compound, space group, case, theory, result
CaF2, Fm-3m, "interstitial Cu, in the growth that favours it most", r²SCAN with HSE06 band edges, E_form (E_F at midgap) 2.85 eV
α-Mg2V2O7, P21/c, interstitial O, r²SCAN with HSE06 band edges, no-phonon line energy for hole trapping by the defect in charge state -2 2.74 eV; reorganization energy for hole capture by the q = -2 defect 1.18 eV; average vibrational quantum for hole capture by a center of charge -2 38 meV; lower bound on the HR factor for hole capture at charge -2 30.6; classical barrier ΔE_b for non-radiative hole capture in the -2 charge state 0.52 eV; PL peak position for radiative hole capture by the -2 charge state 1.56 eV